Calculated properties

DFT-HSE06 gives the tin–vacancy pair (VC–SnC) in cubic diamond (C) (charge -1, spin 1/2, about C2h symmetry, nucleus: C with 4 C at 1.52 to 1.55 Å, 2.41 Å from the atom with the most spin, mean of 4 alike) an isotropic ¹³C hyperfine coupling a of 6.97 MHz, an axial ¹³C hyperfine coupling b (A∥ = a + 2b) of 1.63 MHz, a net spin on the atom (in its Voronoi cell) of 0.011 electrons, a net s spin on the atom (in its PAW sphere) of 0.001 electrons and a net p spin on the atom (in its PAW sphere) of 0.007 electrons.
r2SCAN on HSE06 geometries gives Rh on Si's site in 3C-SiC [F-43m] (3C polytype, charge -1, spin 1, about Cs symmetry, nucleus: C with 4 Si at 1.88 to 1.90 Å, 4.76 Å from the atom with the most spin, mean of 4 alike, the higher in isotropic coupling's size of 2 such) (remark: the ground state is unsure; in a test radical the isotropic part was over 25% off the all-electron value) an isotropic ¹³C hyperfine coupling a of 7.76 MHz and an axial ¹³C hyperfine coupling b (A∥ = a + 2b) of 0.42 MHz.